DFT results

At the PBEsol+DMFT level, a (010)-oriented film of TaPt2Si3 (about 9 Å thick (on the ordered crystal's own axes), with V for the outermost Ta) shows a maximum long-time d-shell magnetic moment in the paramagnetic phase of 0.841 μB, a max. instantaneous d moment of 2.024 μB and a mass enhancement m*/m of 1.717. According to PBEsol+DMFT, Hf2FeCo4Ni2 (C2) has a maximum long-time d-shell magnetic moment in the paramagnetic phase of 1.412 μB, a max. instantaneous d moment of 2.143 μB and a mass enhancement m*/m of 2.107. According to PBEsol+DMFT, a neutral O self-interstitial in Rb4CuSi2O7 (P-1) (28-atom cell) has a maximum long-time d-shell magnetic moment in the paramagnetic phase of 0.821 μB and a max. instantaneous d moment of 0.925 μB. At the PBEsol+DMFT level, the (100) surface plane of Pd3Ni (I4/mmm) (5.7 Å film) shows a maximum long-time d-shell magnetic moment in the paramagnetic phase of 0.917 μB and a max. instantaneous d moment of 1.057 μB. At the PBEsol+DMFT level, Co3Ni2Cu5 (P3m1) shows a maximum long-time d-shell magnetic moment in the paramagnetic phase of 1.005 μB and a max. instantaneous d moment of 1.677 μB. According to PBEsol+DMFT, Pd5InSe (P4/mmm) has a maximum long-time d-shell magnetic moment in the paramagnetic phase of 0.033 μB, a max. instantaneous d moment of 0.722 μB and a mass enhancement m*/m of 1.059. At the PBEsol+DMFT level, a neutral O-site vacancy (next to 1 Nb and 1 Sc) in Ba3ScNb2O9 (P-3m1) (30-atom cell) shows a maximum long-time d-shell magnetic moment in the paramagnetic phase of 0.500 μB and a max. instantaneous d moment of 1.568 μB. At the PBEsol+DMFT level, Pt4Ni (I4/m) shows a maximum long-time d-shell magnetic moment in the paramagnetic phase of 0.428 μB, a max. instantaneous d moment of 1.055 μB and a mass enhancement m*/m of 1.342. At the PBEsol+DMFT level, LaIrRhSnP (P4/nmm) shows a maximum long-time d-shell magnetic moment in the paramagnetic phase of 0.028 μB, a max. instantaneous d moment of 1.147 μB and a mass enhancement m*/m of 1.028. According to PBEsol+DMFT, FePt3 (P4/mmm) has a maximum long-time d-shell magnetic moment in the paramagnetic phase of 2.874 μB and a max. instantaneous d moment of 3.022 μB. According to PBEsol+DMFT, Ti2SbTe2 (R-3m) has a maximum long-time d-shell magnetic moment in the paramagnetic phase of 0.195 μB, a max. instantaneous d moment of 1.610 μB and a mass enhancement m*/m of 1.231. According to PBEsol+DMFT, the (110) surface plane of MnAu2Zn (Fm-3m) (4.4 Å film) has a maximum long-time d-shell magnetic moment in the paramagnetic phase of 3.936 μB and a max. instantaneous d moment of 3.994 μB.